{"compound": "TaAg2Cu3", "space_group": "P4mm", "system": "at 4 GPa", "method": "r2SCAN", "remark": "without LO-TO splitting", "highest Γ-point phonon frequency [cm⁻¹]": 233}